Computed values

Formula, Symmetry, Case, Functional, Remark, Result
Mg2Rh6C, Fm-3m, "B substituting for C, 1 in 4", DFT-LDA, -, density of states within about 0.4 eV of the Fermi level 0.790 states/eV per atom
FePt₃Ni₂, Cmmm, -, DFT (PBEsol), -, density of states within about 0.4 eV of the Fermi level 1.218 states/eV per atom; spin polarisation near the Fermi level -30.72 %; largest spin moment on one atom 3.046 μB
Ba₉In₄N, P1̄, "neutral Ba_In, periodic cell with 28 atoms", r²SCAN+SOC, -, density of states within about 0.4 eV of the Fermi level 0.890 states/eV per atom
SrIr₂B₂, Fddd, "Ga_B, on 1 of 12 sublattice sites", optB88-vdW, -, density of states within about 0.4 eV of the Fermi level 0.205 states/eV per atom
TaBSe, R3̄m, "neutral Taᵢ, periodic cell with 24 atoms", rVV10, -, density of states within about 0.4 eV of the Fermi level 0.428 states/eV per atom
Ca₂RhPt₃Si₄, C222, "Sc_Ca, on 1 of 6 sublattice sites", HSEsol, -, density of states within about 0.4 eV of the Fermi level 0.271 states/eV per atom
B2 TiRu, Pm-3m, -, r²SCAN+rVV10+SOC, -, density of states within about 0.4 eV of the Fermi level 0.250 states/eV per atom
In₃Ga₂AlN₃As₃, Cm, -, SCAN, -, density of states within about 0.4 eV of the Fermi level 0.119 states/eV per atom
HfTiMoCu, P4mm, "neutral V_Hf, periodic cell with 32 atoms", r2SCAN meta-GGA, -, density of states within about 0.4 eV of the Fermi level 0.885 states/eV per atom
Ti2MnTe6, -, "Cl substituting for Te (next to 2 Mn and 1 Ti) in a sheet, 1 in 18", HSE06 hybrid DFT, -, density of states within about 0.4 eV of the Fermi level 0.184 states/eV per atom; spin polarisation near the Fermi level 36.48 %; net spin moment of the cell 11.73 μB; largest spin moment on one atom 4.270 μB
ScIr₂Ga₄, R3̄m, "Si_Ga (10-fold site), on 1 of 16 sublattice sites", r2SCAN meta-GGA, -, density of states within about 0.4 eV of the Fermi level 0.398 states/eV per atom
Pd₅Cu₃, Cmmm, "Ag_Cu (next to 2 Cu and 10 Pd), on 1 of 12 sublattice sites", HSE06 hybrid DFT, -, density of states within about 0.4 eV of the Fermi level 0.503 states/eV per atom
Y₈GeP₃S₄, R3̄m, "neutral V_P, periodic cell with 32 atoms", r2SCAN meta-GGA, doubtful, density of states within about 0.4 eV of the Fermi level 0.312 states/eV per atom
AuCu3, P63/mmc, "Li substituting for Cu, 1 in 18", DFT (PBEsol), -, density of states within about 0.4 eV of the Fermi level 0.321 states/eV per atom
Mg₁₂In₃Bi, P4/mmm, -, r2SCAN meta-GGA, doubtful, density of states within about 0.4 eV of the Fermi level 0.350 states/eV per atom
Ti10Al3Sb3, P-62m, "Cd substituting for Sb, 1 in 6", r2SCAN meta-GGA, -, density of states within about 0.4 eV of the Fermi level 0.804 states/eV per atom